DFT results

vdW-DF2 gives yttrium lutetium aluminum oxide (Y$_2$LuAlO) in P4/mmm, #123 (under an applied pressure of 5 GPa) a V/N of 20.7 Å3/atom.